Simulation summary

Calculations on GeTe$_{2}$ [Pbcn, no. 60] (applied [100]–[001] shear of +4.5%) with vdW-DF3-opt2 yield an energy relative to the unstrained structure of 4.081 meV/atom and a shear stress component of 0.943 GPa.
With DFT (LDA), we obtain for Ti$_{6}$Al$_{2}$O [Fm$\bar{3}$m, no. 225] (remark: without LO-TO splitting) a highest phonon wavenumber at q = 0 (without LO–TO splitting) of 524 1/cm.
With optB88-vdW, we obtain for YScSe2O6F2 [Pm] (remark: doubtful) an electron effective mass of 2.02 m_0.
With DFT (PBEsol), we obtain for Ga$_{2}$AlN$_{2}$P [Cm, no. 8] (remark: without LO-TO splitting) a highest phonon wavenumber at q = 0 (without LO–TO splitting) of 652 1/cm.
With r2SCAN+D3(BJ)-ATM, we obtain for orthorhombic BeSiN2 [Pna21] a calculated band-gap energy of 5.80 eV.
With DFT (r2SCAN), we obtain for InGa$_{2}$Al$_{3}$Sb$_{6}$ [P3m1, no. 156] ((11$\bar{2}$0) in-plane biaxial strain of +2%, no out-of-plane cell relaxation) (remark: without LO-TO splitting) a highest phonon wavenumber at q = 0 (without LO–TO splitting) of 313 1/cm.
Calculations on BSiAsN$_{4}$ [R3, no. 146] with DFT (PBEsol) yield a C$_{13}$ of 103.3 GPa, a C$_{33}$ of 306.7 GPa, a C$_{44}$ of 22.56 GPa and a Poisson's ratio (Hill) of 0.344.
With hybrid DFT (HSE06), we obtain for fluorite-type YH$_{2}$ a calculated band-gap energy of 0.00 eV.
Calculations on Nb$_{2}$GaC MAX phase (+1.5% biaxial strain parallel to (0001)) with MACE-MPA-0 (machine-learned potential) yield an energy relative to the unstrained structure of 5.049 meV/atom and a mean biaxial stress (tension positive) of 3.558 GPa.
With GFN1-xTB (tight binding), we obtain for AlB$_{3}$N$_{3}$As [R3m, no. 160] (remark: without LO-TO splitting) a highest phonon wavenumber at q = 0 (without LO–TO splitting) of 1068 1/cm.
With PET-OMat-S (machine-learned potential), we obtain for InGa4AsP4 [R3m] a lowest ω$_{opt}$(Γ) (< 0 if imaginary) of 44.64 1/cm, a κ$_{l}$,avg (300 K) of 25.36 W m⁻¹ K⁻¹, a κ$_{lat}$ ⊥ c at 300 K of 29.60 W m⁻¹ K⁻¹ and a directionally averaged lattice thermal conductivity at 300 K without isotope scattering of 26.04 W m⁻¹ K⁻¹.
With DFT (r2SCAN), we obtain for Mg$_{2}$SiTe$_{4}$ [I$\bar{4}$2m, no. 121] a formation energy of -0.62 eV per atom.
With DFT (r2SCAN), we obtain for Zr$_{2}$MoAg [P4/mmm, no. 123] a N(E) within ~0.2 eV of E$_{F}$ of 0.815 states/eV per atom, a mean magnitude of the group velocity on the Fermi surface of 3.972 10⁵ m/s, a directionally averaged bare plasma frequency of 4.637 eV, an intraband plasma frequency ω$_{p}$ (E ∥ ab) of 4.458 eV, a c-axis Drude plasma frequency of 4.976 eV and a product of resistivity and electron mean free path, averaged over directions of 10.59 10⁻¹⁶ Ω m².
With DFT (LDA), we obtain for ordered CdS$_{0.5}$Se$_{0.25}$Te$_{0.25}$ [P4mm, no. 99] a mean atomic volume of 22.2 Å³/atom.
Calculations on ordered Ca$_{3}$In$_{0.5}$Ga$_{0.5}$O [Fm$\bar{3}$m, no. 225] with DFT (r2SCAN) yield a formation energy of -1.54 eV per atom.
Calculations on V$_{4}$Mo [R$\bar{3}$m, no. 166] (under 16 GPa) with DFT (r2SCAN) yield a change in cell volume of -6.598 %.
With DFT (LDA), we obtain for VIr$_{2}$Rh [P4/mmm, no. 123] (+2% biaxial strain parallel to (110)) a N(E) within ~0.2 eV of E$_{F}$ of 0.575 states/eV per atom, a mean magnitude of the group velocity on the Fermi surface of 4.727 10⁵ m/s, an energy relative to the unstrained structure of 23.79 meV/atom and a mean biaxial stress (tension positive) of 13.95 GPa.
With hybrid DFT (HSE06), we obtain for ordered Ba$_{0.5}$Ca$_{0.5}$NbO$_{3}$ [Fm$\bar{3}$m, no. 225] (under 7.5 GPa) a mean atomic volume of 12.7 Å³/atom.
With B3LYP, we obtain for ordered Mg$_{0.5}$Zn$_{0.5}$Se$_{0.5}$S$_{0.5}$ [P1, no. 1] a calculated band-gap energy of 3.28 eV.
With HSE12s, we obtain for ordered In$_{0.2}$Ga$_{0.8}$Sb [R3m, no. 160] a calculated band-gap energy of 0.49 eV.
With DFT (r2SCAN), we obtain for ordered Cd$_{0.4}$Hg$_{0.4}$Zn$_{0.2}$Se [R3m, no. 160] (remark: without LO-TO splitting) a highest phonon wavenumber at q = 0 (without LO–TO splitting) of 219 1/cm.
Calculations on PdAg$_{2}$Sn$_{4}$ [R$\bar{3}$m, no. 166] with DFT (PBEsol) yield a bulk modulus of 78 GPa.
With vdW-DF3-opt2, we obtain for Y$_{2}$TiNiCu$_{2}$Al$_{3}$ [Amm2, no. 38] a mean atomic volume of 17.1 Å³/atom.
With DFT (r2SCAN), we obtain for B2Al4N5As [P3m1] a formation energy of -0.87 eV per atom.